compound; symmetry; system; method; remark; surface formation energy [J/m²]
SrHN; Cmcm; (110) surface, 12.0 Å film; SCAN; doubtful: it includes the strain energy of another functional's geometry; 0.6